DFT results

## wurtzite GaN (P63mc), Fe on Ga's site next to a vacancy of Ga, charge -3, spin 5/2, about C1 symmetry
HSE06 results
total spin population on the Fe atoms: 4.07 electrons
total spin population on the Ga atoms: 0.11 electrons
total spin population on the N atoms: 0.82 electrons

## quartz (silica) (P3_221), Fe at the Si position, spin-5/2 center with charge -1 and roughly C2 symmetry
DD-PBE0 on HSE06 geometries results
total spin population on the Fe atoms: 4.38 electrons
total spin population on the O atoms: 0.58 electrons
total spin population on the Si atoms: 0.05 electrons

## rutile titanium dioxide, Fe at the Ti position, +2 charge state, spin-2, near-Cs symmetry
HSE06 results
total spin population on the Fe atoms: 2.54 electrons
total spin population on the O atoms: 1.51 electrons
total spin population on the Ti atoms: -0.05 electrons

## monoclinic hafnium oxide (P2_1/c), Fe at the Hf position, Q = +2, S = 3, ~C1
DD-PBE0 on HSE06 geometries results
remark: a lower, rearranged state exists
total spin population on the Fe atoms: 3.58 electrons
total spin population on the Hf atoms: -0.03 electrons
total spin population on the O atoms: 2.45 electrons

## diamond cubic silicon, complex of a substitutional In impurity and Fe in an interstitial position, q = 0, S = 3/2, approximately C_2v symmetry
HSE06 results
total spin population on the Fe atoms: 2.75 electrons
total spin population on the In atoms: 0.05 electrons
total spin population on the Si atoms: 0.20 electrons

## beta-silicon nitride (P6_3/m), Fe at the Si position, spin-5/2 center with charge -1, near-Cs symmetry
PBEsol on HSE06 geometries results
total spin population on the Fe atoms: 3.78 electrons
total spin population on the N atoms: 1.03 electrons
total spin population on the Si atoms: 0.19 electrons